{"compound": "thermal ALD of Co on Co(0001) from Co(EtCp)2, then chd", "system": "doses: 10 Pa for 2 s then 100 Pa for 10 s, with 5 s purges, chd: 1,3-cyclohexadiene", "method": "a mean-field microkinetic model on rev-vdW-DF2 (worse than guessing on published processes)", "remark": "this model missed its lab check; the model has no sink for the precursor's carbon, so any that stays limits growth; saturation is unsure, as dense layers rebuild the surface; no growth of Co, with solid C favoured; that may be false, as this functional puts deposition too far uphill", "net Co growth per cycle at 100 °C [atoms/nm²]": 0.016, "net Co growth per cycle at 200 °C [atoms/nm²]": 0.00, "net Co growth per cycle at 300 °C [atoms/nm²]": 0.00, "net Co growth per cycle at 400 °C [atoms/nm²]": 0.00}
{"compound": "hydroxylated monoclinic HfO2(-111), with 2.3 terminal OH and 2.3 bridging OH per nm²", "system": "band of the symmetric Hf-O stretch of OH bonded to two Hf (one mode per cell) at the reacting site after the step O-H* + MoOCl4 → O-MoOCl3* + HCl, 1.3 nm² cell", "method": "PBEsol", "remark": "such values missed their lab check in r2SCAN+rVV10; other bonds also changed, which the equation doesn't show; the product may have lower forms; less sure, as it couples to atoms that were held", "harmonic frequency ω [1/cm]": 503}
{"compound": "Zn-Ge codoped zincblende GaN with 8.33% and 8.33% of the cations replaced, respectively", "system": "no applied stress, one SQS realization with cell contents Ga40Zn4Ge4N48", "method": "PBEsol", "remark": "not checked against measurements", "total energy difference with respect to the wurtzite phase [meV per formula unit]": -8.5}
{"compound": "Pt(111)/wz-Al0.67Sc0.33N(0001)/Pt(111) heterostructure under short-circuit conditions", "system": "8 cation planes thick, ordered alloy with zigzag chains of the rarer cation, fcc Pt strained to fit the film, abrupt single-domain model, with Ru in place of the metal of the electrode's first plane at its top interface, polarized toward the top interface, planes counted from the interface that the polarization points away from", "method": "r²SCAN+rVV10", "remark": "not checked against measurements", "out-of-plane polar displacement of cations relative to anions in cation layer 1 [Å]": 0.43, "out-of-plane polar displacement of cations relative to anions in cation layer 2 [Å]": 0.51, "out-of-plane polar displacement of cations relative to anions in cation layer 3 [Å]": 0.51, "out-of-plane polar displacement of cations relative to anions in cation layer 4 [Å]": 0.50, "out-of-plane polar displacement of cations relative to anions in cation layer 5 [Å]": 0.50, "out-of-plane polar displacement of cations relative to anions in cation layer 6 [Å]": 0.50}
{"compound": "gaseous Co(C2H4)2", "system": "name: bis(ethylene)cobalt", "method": "binary-encounter-Bethe (BEB) theory on G0W0 levels//ωB97X-D3(BJ)", "remark": "not checked against measurements; spin-contaminated", "ionization rate constant Kiz for Maxwellian electrons at Te = 2 eV [m³/s]": 9.8e-16, "ionization rate constant Kiz for Maxwellian electrons at Te = 3 eV [m³/s]": 5.3e-15, "ionization rate constant Kiz for Maxwellian electrons at Te = 5 eV [m³/s]": 2.7e-14, "ionization rate constant Kiz for Maxwellian electrons at Te = 10 eV [m³/s]": 1.2e-13}
{"compound": "AlN(10-10) passivated with one NH2 group on every outermost Al and one H atom on every outermost N", "system": "band of the antisymmetric N-H stretch of hydrogen-bonded NH2 bonded to Al (one mode per cell) at the reacting site before the step N-H* + N-Hf(NH2)3* → (N)2Hf(NH2)2* + NH3 (earlier: HfCl4 binds at N-H and loses Cl as HCl, then NH3 replaces the grafted group's Cl with NH2, releasing HCl (three times)), cell area 0.9 nm²", "method": "PBEsol", "remark": "another conformer than in r2SCAN+rVV10", "average length of the stretching bonds [Å]": 1.026}
{"compound": "zinc-blende GaP", "space_group": "F-43m", "system": "O on P's site next to O on P's site, charge +2, atom: O with 3 Ga at 1.98 to 2.03 Å, part of the defect", "method": "HSE06 ΔSCF on r²SCAN geometries", "remark": "such values missed their lab check; one k-point can split like atoms by about 0.3 eV", "O 1s binding energy minus that of oxygen substituting for phosphorus in charge state +1 [eV]": 0.26}
{"compound": "CO adsorbed on Al-terminated D023-ZrAl3(110)", "method": "detailed balance with unit sticking on r²SCAN+rVV10//rev-vdW-DF2", "remark": "the same calculation in rev-vdW-DF2 missed its lab check on binding energies", "log10 k_des(200 °C) in s⁻¹": 5.0, "log10 k_des(300 °C) in s⁻¹": 6.8, "log10 k_des(400 °C) in s⁻¹": 8.1}